When a Ti dopant on a Bi site in rhombohedral perovskite BiAlO3 (1 in 8) is calculated with hybrid DFT (HSE06), the calculated gap between filled and empty levels is 2.877 eV, the net spin moment of the cell is 1 μB and the largest spin moment on one atom is 0.889 μB.

We ran PBEsol+D3 on neutral interstitial Cu in ordered InP0.875Sb0.125 [R3m, No. 160] (48-atom cell) and found that its calculated gap between filled and empty levels is 0.000 eV.

We ran vdW-DF-cx on substitutional Ni in 2H-germanium (1 in 48) and found that its calculated gap between filled and empty levels is 0.000 eV.

We ran hybrid DFT (HSE06) on a Sn dopant on a P site in Zn2MnPN4 [Fmm2, No. 42] (1 in 4) and found that its calculated gap between filled and empty levels is 0.390 eV, its net spin moment of the cell is 0.987 μB and its largest spin moment on one atom is 3.902 μB.

When a Pt dopant on a Cu site in roquesite (copper indium sulfide) (25% Pt) is calculated with AM05, the calculated gap between filled and empty levels is 0.000 eV.

When a neutral Ge monovacancy (site 9 of 10) in SnGe10Si [P3m1, No. 156] (48-atom cell) is calculated with DFT (PBEsol), the calculated gap between filled and empty levels is 0.000 eV.

We ran HSEsol on Rb4MoS4 [P-43m, No. 215] and found that its calculated gap between filled and empty levels is 1.529 eV and its largest spin moment on one atom is 1.509 μB.

When a Hg dopant on a Cu site in Ag3CuO2 [R-3m, No. 166] (1 in 4) is calculated with DFT (r2SCAN), the calculated gap between filled and empty levels is 0.000 eV.

When a neutral S-on-P antisite in Cs2NiP2S6 [P21/c] (44-atom cell) is calculated with DFT (r2SCAN), the calculated gap between filled and empty levels is 0.164 eV.

When a vanadium dopant on a Mn site in MnPtSe4 [C2/m, No. 12] (1 in 6) is calculated with HSE12 (remark: not the ground state; doubtful: the moment doesn't fit the electron count, so bands are partly filled on this k-mesh), the calculated gap between filled and empty levels is 0.000 eV, the net spin moment of the cell is 16.75 μB and the largest spin moment on one atom is 3.907 μB.

We ran DFT-LDA on a Pb dopant on an Au site in Rb2AgAuH6 [I4/mmm, No. 139] (1 in 4) and found that its calculated gap between filled and empty levels is 0.000 eV.

When a neutral Sb-on-In antisite in InAl3P2Sb2 [P3m1, No. 156] (32-atom cell) is calculated with DFT-LDA, the calculated gap between filled and empty levels is 0.000 eV.

When a neutral Ag interstitial in Ag3AsO4 [P-1] (32-atom cell) is calculated with AM05, the calculated gap between filled and empty levels is 0.000 eV.

We ran hybrid DFT (HSE06) on a Sn dopant on an In site (site 2 of 4) in In4NAs3 [P2_1, No. 4] (1 in 16) (remark: doubtful: the moment doesn't fit the electron count, so bands are partly filled on this k-mesh) and found that its calculated gap between filled and empty levels is 0.000 eV, its net spin moment of the cell is 0.750 μB and its largest spin moment on one atom is 0.115 μB.

We ran DFT (PBEsol) on a Si dopant on a Sn site in Zn2Sn2AsSb3 [C2, No. 5] (1 in 8) and found that its calculated gap between filled and empty levels is 0.000 eV.

We ran r²SCAN+SOC on a Te dopant on a S site in CdHg2S2Se [Cmc2_1, No. 36] (1 in 12) and found that its calculated gap between filled and empty levels is 0.145 eV.

When S substituting for Te (3-fold site) in Sb4Te3 [R-3m] (1 in 12) is calculated with hybrid DFT (HSE06), the calculated gap between filled and empty levels is 0.036 eV.

When TlMo2O2Cl7 [Pmmn] is calculated with rev-vdW-DF2, the calculated gap between filled and empty levels is 0.489 eV.

We ran LC-ωPBE on an Er dopant on an Al site (4-fold site) in theta-aluminum oxide (1 in 24) and found that its calculated gap between filled and empty levels is 11.20 eV, its net spin moment of the cell is 3 μB and its largest spin moment on one atom is 2.955 μB.

We ran DFT (PBEsol) on a neutral Tl-on-S antisite in chalcopyrite CuTlS2 (32-atom cell) and found that its calculated gap between filled and empty levels is 0.000 eV.

We ran hybrid DFT (HSE06) on a neutral N monovacancy (next to 1 Al) in In3Al3N4P2 [P1, No. 1] (24-atom cell) and found that its calculated gap between filled and empty levels is 0.000 eV.

When Na substituting for In in TlSe-type InGaTe2 [I4/mcm] (1 in 8) is calculated with DFT (PBEsol), the calculated gap between filled and empty levels is 0.000 eV.

We ran DFT (PBEsol) on Se substituting for Br in KIBr2 [R-3m] (1 in 14) (remark: doubtful: the run may have ended in a false, metastable or unconverged electronic or spin state) and found that its calculated gap between filled and empty levels is 0.000 eV.

We ran DFT (PBEsol) on a Sn dopant on a P site in Ga4NP2As [P-4m2, No. 115] (1 in 8) and found that its calculated gap between filled and empty levels is 0.000 eV.

We ran DFT (PBEsol) on a P dopant on a Se site (next to 3 Cd and 1 Zn) in Cd3Zn5S5Se3 [Pm, No. 6] (1 in 6) and found that its calculated gap between filled and empty levels is 0.000 eV.

When S substituting for Te (site 3 of 5) in Sb4SeTe5 [Cm] (1 in 15) is calculated with r²SCAN+D3(BJ), the calculated gap between filled and empty levels is 0.195 eV.

We ran r²SCAN+D3(BJ)-ATM on a Cl dopant on a Se site (site 1 of 4) in Ag2CdSnSe4 [Pm, No. 6] (25% Cl) and found that its calculated gap between filled and empty levels is 0.000 eV.

When Bi substituting for Te (next to 6 Sn) in Sn4Ge2S3Te3 [Pm] (1 in 6) is calculated with DFT (r2SCAN), the calculated gap between filled and empty levels is 0.000 eV.

When a Pt dopant on an Y site in rock-salt yttrium mononitride (1 in 16) is calculated with DFT (r2SCAN), the calculated gap between filled and empty levels is 0.000 eV.

When Hf substituting for Nb (next to 2 As and 4 P) in TaNbAsP [P1] (1 in 12) is calculated with hybrid DFT (HSE06), the calculated gap between filled and empty levels is 0.000 eV.

When In3N2P [R3, No. 146] is calculated with hybrid DFT (HSE06), the calculated gap between filled and empty levels is 0.065 eV.

We ran PBEsol0 on a Zr dopant on a Ru site in Ba2LaRuO6 [P-1, No. 2] (1 in 4) (remark: not the ground state) and found that its calculated gap between filled and empty levels is 1.002 eV, its net spin moment of the cell is 8 μB and its largest spin moment on one atom is 1.843 μB.